According to HSE06, C22H36CuN6O12 (space group No. 2) has a theoretical smallest direct gap of 3.82 eV. According to HSE06, Sr5TeSe4 (space group No. 87) has a theoretical smallest direct gap of 3.23 eV, a theoretical band-gap energy (incl. SOC) of 2.70 eV and a theoretical SOC-corrected minimum direct gap of 3.07 eV. At the HSE06 level, Ba2ZnBiAs (space group No. 36) shows a theoretical smallest direct gap of 0.14 eV and a theoretical band-gap energy (incl. SOC) of 0.00 eV. At the HSE06 level, Ag5Pd2F12 (space group No. 2) shows a theoretical smallest direct gap of 1.82 eV. According to HSE06, Zn2TiF8 (space group C2/m) has a theoretical smallest direct gap of 5.93 eV and a theoretical band-gap energy (incl. SOC) of 5.76 eV. At the HSE06 level, C18H4Cl4N4S4 (space group No. 2) shows a theoretical smallest direct gap of 1.97 eV and a theoretical band-gap energy (incl. SOC) of 1.83 eV. At the HSE06 level, CdF2·H2O (space group No. 36) shows a theoretical smallest direct gap of 5.55 eV and a theoretical band-gap energy (incl. SOC) of 5.33 eV. At the HSE06 level, K3Tl3SnO8 (space group R-3m) shows a theoretical smallest direct gap of 2.41 eV, a theoretical band-gap energy (incl. SOC) of 2.29 eV and a theoretical SOC-corrected minimum direct gap of 2.41 eV. According to r2SCAN+rVV10, HoIBr2 (space group No. 12) (remark: 4f levels left out) has a theoretical smallest direct gap of 3.82 eV, a theoretical band-gap energy (incl. SOC) of 3.35 eV and a theoretical SOC-corrected minimum direct gap of 3.70 eV. At the HSE06 level, C10H7F2MnO2 (space group P-1) shows a theoretical smallest direct gap of 4.72 eV and a theoretical band-gap energy (incl. SOC) of 4.68 eV. According to HSE06, Ba7Ge(BO3)6 (space group No. 148) has a theoretical smallest direct gap of 5.84 eV and a theoretical band-gap energy (incl. SOC) of 5.78 eV. At the HSE06 level, Hg2GeS4 (space group No. 82) shows a theoretical smallest direct gap of 2.01 eV, a theoretical band-gap energy (incl. SOC) of 1.99 eV and a theoretical SOC-corrected minimum direct gap of 1.99 eV. At the HSE06 level, LiAg2PSe4 (space group No. 82) shows a theoretical smallest direct gap of 2.13 eV and a theoretical band-gap energy (incl. SOC) of 1.91 eV. At the r2SCAN level, NaLiMgCl4 (space group No. 74) shows a theoretical smallest direct gap of 5.95 eV. At the HSE06 level, C40H24CuN6O6 (space group No. 2) shows a theoretical smallest direct gap of 3.05 eV. At the HSE06 level, Cs3Sn2I2Br5 (space group I4/mmm) shows a theoretical smallest direct gap of 1.33 eV, a theoretical band-gap energy (incl. SOC) of 1.11 eV and a theoretical SOC-corrected minimum direct gap of 1.11 eV.